Computed values

Q: What does LAK ΔSCF on r2SCAN geometries give for an O atom (neighbours Ga at 1.82 Å (which has 4 O), Zn at 1.91 Å (4 O), Ga at 1.92 Å (4 O); 2.49 Å from the defect) at interstitial H (charge -1; as H on metal; nearest metals Zn at 1.7 Å, Ga at 1.8 Å, Ga at 3.0 Å, Zn at 3.3 Å and Ga at 3.3 Å) in non-crystalline InGaZnO4 formed by cooling at 3 kelvin per picosecond (remark: not checked against measurements; a learned potential made the glass; usually not the lowest form at this charge; includes a lasting rearrangement of the glass; without the cell's charged background, about 0.2 eV higher per unit of positive charge)?
A: The core-electron binding energy shift ΔCEBE of O 1s from the O mean in the defect-free film is -0.05 eV.